First-principles data

We ran PBEsol on HSE06 geometries on Fe on Si's site in alpha-quartz SiO2 (P3221) (charge +1, spin 3/2, about C2 symmetry, nucleus: Si with 4 O at 1.59 to 1.66 Å, 3.21 Å from the atom with the most spin, mean of 2 alike) (remark: the isotropic part lacks core polarization) and found that its isotropic ²⁹Si hyperfine coupling a is -12.5 MHz and its axial ²⁹Si hyperfine coupling b (A∥ = a + 2b) is -1.42 MHz. When oxygen at the carbon position next to a silicon vacancy in 4H-carborundum (4H polytype, charge -1, spin 1/2, on the hexagonal site of C and the quasi-cubic site of Si, about C1 symmetry, nucleus: Si with 4 C at 1.83 to 1.91 Å, 1.83 Å from the atom with the most spin) is calculated with r²SCAN on HSE06 geometries (remark: the isotropic part lacks core polarization), the isotropic ²⁹Si hyperfine coupling a is 30.7 MHz and the axial ²⁹Si hyperfine coupling b (A∥ = a + 2b) is 0.52 MHz. When As on Si's site in β-Si3N4 (P63/m) (charge -2, spin 1/2, about C1 symmetry, nucleus: Si with 4 N at 1.71 to 1.77 Å, 3.11 Å from the atom with the most spin) is calculated with r²SCAN on HSE06 geometries (remark: this charge is never the stable one; the isotropic part lacks core polarization), the isotropic ²⁹Si hyperfine coupling a is -16.6 MHz and the axial ²⁹Si hyperfine coupling b (A∥ = a + 2b) is -1.06 MHz. We ran PBEsol on HSE06 geometries on aluminum at the silicon position in hafnium orthosilicate (No. 141) (charge 0, spin 1/2, about Cs symmetry, nucleus: Si with 4 O at 1.62 to 1.63 Å, 3.29 Å from the atom with the most spin) (remark: a lower, rearranged state exists; the isotropic part lacks core polarization) and found that its isotropic ²⁹Si hyperfine coupling a is 3.12 MHz and its axial ²⁹Si hyperfine coupling b (A∥ = a + 2b) is -0.20 MHz.